DFT results

ilmenite TiFeO3 [R-3], +1.2% biaxial strain in the (0001) plane by DFT (PBE) → a 5.145 Å, cell parameter along the c axis 13.93 Å, crystal density 4.732 g/cm3, average nearest-neighbour interatomic distance 1.945 Å, min. O–1NN distance 1.913 Å, distance from oxygen to the furthest atom in its first coordination sphere 2.172 Å [measured: unstrained TiFeO3 (ilmenite, R-3): a = 5.09, c = 14.07 Å, density 4.7 g/cm³]
tetragonal Ga₂InN₃ [I4̄m2, #119], under biaxial strain of -2% in the (001) plane by DFT (PBEsol) → a 3.217 Å, cell parameter along the c axis 14.39 Å, crystal density 6.609 g/cm3, average nearest-neighbour interatomic distance 1.978 Å, min. N–1NN distance 1.947 Å, distance from nitrogen to the furthest atom in its first coordination sphere 2.125 Å